{"formula": "Sr2Bi2O5", "sg": "P21/m", "xc": "r2SCANh", "remark": "without LO-TO splitting", "maximum zone-center phonon frequency (no LO-TO splitting) [cm⁻¹]": 666}
{"formula": "zincospiroffite (O8Te3Zn2)", "xc": "HSE06", "phonon thermal conductivity along a at 300 K from the BTE with HSE06 force constants [W/(m·K)]": 1.63, "κ_ph,b (300 K, HSE06 BTE) [W/(m·K)]": 1.34, "lattice thermal cond. κ_latt ∥ c (T = 300 K, HSE06, Boltzmann eq.) [W/(m·K)]": 1.69, "phonon mean-free-path at a normalised accumulated thermal conductivity of 0.5 at 300 K (Peierls–Boltzmann equation, HSE06) [nm]": 8.7, "Tr(κ_L)/3 of the isotope-pure crystal at 300 K from the phonon Boltzmann equation with HSE06 [W/(m·K)]": 1.51, "fraction of the scattering of heat-carrying phonons arising from four-phonon (4ph) processes in an HSE06 Boltzmann transport calculation at 300 K [%]": 16.9}
{"formula": "SrMg2Al2N4", "sg": "Cm", "xc": "r2SCANh", "total magnetic moment per atom [μ_B/atom]": 0.00}
{"formula": "orthorhombic C2SiV4", "sg": "Cmcm, orthorhombic", "xc": "r2SCAN, from the optical spectrum", "Drude plasma energy ħω_p [eV]": 2.62}
{"formula": "YSe3", "sg": "Cmcm", "xc": "r2SCAN, intrinsic part, bands filled at 300 K", "spin Hall conductivity (r2SCAN) [ħ/e S/cm]": 68, "r²SCAN intrinsic SHC for a spin current polarized along its flow direction [ħ/e S/cm]": 111}
{"formula": "Sr3Nb4O12", "sg": "Im-3m", "xc": "r2SCAN", "spectral width of the transparent region above the lowest plasmon frequency [eV]": 2.39, "energy width of the hyperbolic regime [eV]": 0.00, "C*_ab": 25, "lightness in CIE L*a*b* colour space": 18, "a* value": 5, "b* value": -24}
{"formula": "tetragonal Bi3O2S3", "sg": "I4/mmm, tetragonal", "xc": "G₀W₀@r2SCAN (with r2SCAN's spin-orbit coupling added)", "minimum vertical band gap from one-shot GW with spin-orbit coupling [eV]": 0.60, "calculated minimum direct gap minus fundamental gap from G0W0 with spin-orbit coupling [eV]": 0.00}
{"formula": "CaFe4Al8", "sg": "I4/mmm", "xc": "r2SCAN", "bulk elastic modulus [GPa]": 101}
{"formula": "tetragonal AgInMg2Te4", "sg": "I-42m, tetragonal", "case": "carriers: holes", "xc": "a thermal average over PBEsol's bands (fitted to HSE06's, with spin-orbit coupling)", "m*_h,cond (HSE06 bands) [mₑ]": 0.692}
{"formula": "Sc4Se3S", "sg": "Cmmm", "xc": "r2SCAN", "spread of the SC gap Δ(k) over the FS (r2SCAN, incl. any SOC correction) [%]": 75, "defect-free London length λ_L calculated with r2SCAN, including the spin-orbit correction if any [nm]": 69, "ξ_clean (r²SCAN, incl. spin-orbit coupling correction, if any) [nm]": 208, "product λ⟨ω²⟩ of EPC constant and mean square phonon frequency in r2SCAN, with any SOC correction [meV²]": 191, "logarithmic moment ω_log of the Eliashberg spectral function at the r2SCAN level, after any spin-orbit correction [meV]": 15.4}
{"formula": "SrMg2O3", "sg": "Immm", "xc": "r2SCAN", "cell volume per atom [A^3/atom]": 12.2}
{"formula": "orthorhombic TaTi3", "sg": "Imm2, orthorhombic", "xc": "r2SCAN", "ΔH_f [eV/atom]": 0.07}